Compound  Symmetry  System  Theory  Result
SrTeO3·H2O  P21/c  -  r2SCAN+rVV10  vibrational Helmholtz free energy at 50 K 121 meV per atom; vibrational Helmholtz free energy at 100 K 119 meV per atom; vibrational Helmholtz free energy at 200 K 108 meV per atom; vibrational Helmholtz free energy at 298 K 90 meV per atom; vibrational Helmholtz free energy at 600 K 5 meV per atom; vibrational Helmholtz free energy at 1000 K -157 meV per atom
La₂O₂Se (lanthanum oxyselenide)  P3̄m1, trigonal  free holes  r2SCAN + spin-orbit coupling  maximum PF/τ at 300 K 5.4 ×10¹⁰ W/(m K² s); maximum PF/τ at 600 K 14 ×10¹⁰ W/(m K² s); maximum PF/τ at 900 K 27 ×10¹⁰ W/(m K² s)